Calculated properties

* BiBrO$_{2}$Sr(010) surface (P2$_{1}$/m), thickness t = 10.6 Å: HSEsol (remark: doubtful: it includes the strain energy of another functional's geometry) surface energy 0.52 J/m²
* BaCa$_{2}$OSb$_{2}$Sr(100) surface (I4mm), thickness t = 4.8 Å: DFT (PBEsol) surface energy 0.73 J/m²
* AlCaSiZn$_{2}$(100) surface (I-4m2), thickness t = 4.0 Å: DFT (PBEsol) surface energy 1.04 J/m²
* ordered Hf$_{0.5}$Zr$_{0.5}$O$_{2}$(010) surface (Pc), thickness t = 15.1 Å: DFT (r2SCAN) (remark: doubtful: it includes the strain energy of another functional's geometry) surface energy 2.06 J/m²
* Zn6S5Se (P31m), (10-10) surface, 17.2 Å film: PET-OMAD-S (machine-learned potential) surface energy 0.45 J/m²
* TaW2Mo8 (C2/m), (100) surface, 11.2 Å film: r2SCAN+SOC (remark: doubtful: it includes the strain energy of another functional's geometry) surface energy 3.73 J/m²
* Ru$_{2}$V$_{5}$(100) surface (C2/m), thickness t = 4.6 Å: optB88-vdW (remark: doubtful: it includes the strain energy of another functional's geometry) surface energy 3.27 J/m²
* Cl$_{3}$FK$_{2}$V(010) surface (Immm), thickness t = 4.9 Å: hybrid DFT (HSE06) (remark: not the ground state) surface energy 0.22 J/m²
* Mg2AuAg (Fm-3m), (110) surface, 11.5 Å film: SevenNet-l3i5 (machine-learned potential) surface energy 0.66 J/m²
* InPd$_{2}$(001) surface (Pnma), thickness t = 4.1 Å: DFT (PBEsol) surface energy 1.46 J/m²
* Au$_{8}$V(110) surface (I4/mmm), thickness t = 6.2 Å: DFT (r2SCAN) (remark: not the ground state) surface energy 0.92 J/m²
* NZr$_{2}$(10-10) surface (P-3m1), thickness t = 14.1 Å: PET-OMat-S (machine-learned potential) surface energy 1.87 J/m²
* As$_{2}$In$_{5}$N$_{2}$P(11-20) surface (R3m), thickness t = 5.9 Å: DFT (PBEsol) surface energy 0.56 J/m²
* AlMoTi$_{2}$(110) surface (P4/mmm), thickness t = 13.7 Å: HSEsol+SOC (remark: doubtful: it includes the strain energy of another functional's geometry) surface energy 2.54 J/m²
* As$_{2}$Cs$_{2}$Ga$_{2}$O(110) surface (C2/m), thickness t = 7.6 Å: r2SCAN+D4 surface energy 0.41 J/m²
* ordered Ba$_{0.5}$Sr$_{0.5}$(110) surface (I4$_{1}$/amd), thickness t = 10.1 Å: hybrid DFT (HSE06) (remark: doubtful: it includes the strain energy of another functional's geometry) surface energy 0.32 J/m²